Formula  Symmetry  Case  Theory  Remark  Result  experiment
ordered HfGe0.5Si0.5O4  I-4  vanadium at the Hf position (site 2 of 2), 1 in 4  LDA+U  -  net spin moment of the cell 1 μB; largest spin moment on one atom 1.074 μB  -
Cd2HgS2Te  P3m1  (11-20) surface, 6.4 Å film  PW91  -  electron affinity 4.28 eV  -
Fe3CoPdNi  Amm2  (010) surface, 3.6 Å film  PBEsol  -  net moment 1.93 μB/atom  -
Co2NiSi6  P-3m1  Ga at the Si position (next to 4 Co), 1 in 24  r²SCAN  -  lattice constant a 3.767 Å; lattice constant c 9.291 Å; mean distance from the doped site to its 4 nearest neighbours 2.381 Å; change in volume per atom 0.758 %  -
TiNb2MoN4  P2/m  -  PBEsol  -  density of states within about 0.4 eV of the Fermi level 0.332 states/eV per atom  -
SnSiO4  Pmn21  (100) surface, 7.4 Å film  PBEsol  -  ionization energy 6.48 eV  -
Hf2TaNbC4  C2/m  neutral Hf vacancy (site 1 of 3), 32-atom cell  r²SCAN  -  mean outward shift of the defect site's first shell of neighbours 0.065 Å; largest shift of a host atom 0.085 Å  -
In3ScAl2N6  P31m  Mg at the In position, 1 in 9  LDA  doubtful: it includes the strain energy of another functional's geometry  substitution energy -0.01 eV  -
Mo5B2Si  Fmmm  -  PBEsol  -  lattice constant a 8.478 Å; lattice constant b 8.486 Å; lattice constant c 11.02 Å  -
Ga5AlP6  P3m1  neutral Ga-on-P antisite (site 2 of 6), 36-atom cell  PBE  -  mean outward shift of the defect site's first shell of neighbours 0.073 Å; largest shift of a host atom 0.114 Å  -
monoclinic GaAlO3  -  (100) slab, 5.9 Å film  HSE06@PBE  -  electron affinity 3.55 eV  -
Nb3Mo3C5N  P31m  -  SevenNet-l3i5 (machine-learned potential)  -  bulk modulus 218 GPa  -
MnZn3  P4/mmm  neutral Mn vacancy defect, 32-atom cell  PBE  -  density of states within about 0.4 eV of the Fermi level 0.465 states/eV per atom; spin polarisation near the Fermi level -7.33 %; net spin moment of the cell 3.599 μB; largest spin moment on one atom 3.130 μB  -
ordered In0.5Ga0.5Sb  P3m1  (11-20) slab, 9.1 Å film  TPSS  -  ionization energy 4.76 eV  -
GeSiO3  R-3  sheet, 1 layer  rev-vdW-DF2  -  electron affinity 1.84 eV  -
Mg7ZnO8  C2/m  neutral O interstitial, 32-atom cell, from the pure elements  PBE  -  defect formation energy 2.47 eV  -
hexagonal gallium telluride  P6_3/mmc  -  rev-vdW-DF2  -  lattice constant a 4.104 Å; lattice constant c 16.90 Å; density 5.319 g/cm³; mean distance to the nearest neighbour 2.572 Å; mean spacing of the layers 8.449 Å  a = 4.02, c = 16.71 Å (hexagonal, layered); GaTe (monoclinic, C2/m): density = 5.44 g/cm³
perovskite gadolinium scandate  -  (001) slab, 5.4 Å film  PBEsol  -  largest spin moment on one atom 6.796 μB  -
MgSnN2  R3m  (11-20) surface, 10.1 Å film  PBE  doubtful: it includes the strain energy of another functional's geometry  surface energy 1.34 J/m2  -
Ge3Si3N8  P-6  O substituting for N (next to 3 Ge), 1 in 16  PBEsol  -  lattice constant a 7.927 Å; lattice constant c 3.009 Å; mean distance from the doped site to its 3 nearest neighbours 1.927 Å; change in volume per atom 1.694 %  -
fcc silver  -  (111) slab, 9.6 Å film  LDA  -  work function 4.84 eV  work function = 4.5 eV (single crystal, (111) face, 298 K, UPS secondary electron cutoff)
ordered Sn0.25Ge0.75  R3m  As at the Ge position (next to 1 Ge and 3 Sn), 1 in 21  PBE+D3(BJ)  doubtful: it includes the strain energy of another functional's geometry  substitution energy 0.17 eV  -
ordered W0.5Mo0.5S0.25Se1.75  P3m1  -  HSE06@PBE  -  calculated widest gap near the Fermi level 1.040 eV; calculated gap between filled and empty levels 1.040 eV  -
TaRuSb  F-43m  Mn at the Ru position, 1 in 8  PET-OMat-S (machine-learned potential)  -  substitution energy 0.52 eV  -